We ran DFT-PBEsol on CaPb2 (space group P63/mmc) and found that its density ρ is 8.157 g/cm3, its mean nearest-neighbor separation is 3.284 angstrom, its lattice constant a is 5.435 angstrom, its lattice constant c is 7.233 angstrom and its mean distance d$_{avg}$ of the 10 nearest atoms from the Pb site is 3.449 angstrom.